Within DFT-r2SCAN, In at the fcc Rh Σ5 (310)[001] symmetric tilt GB (solute on the Rh site 0.6 Å away from the interface plane, boundary area of 0.91 nm² per solute atom) (remark: this method missed its lab check) is found to have a segregation energy relative to a substitutional site in bulk Rh (negative = favorable segregation) of -0.29 eV.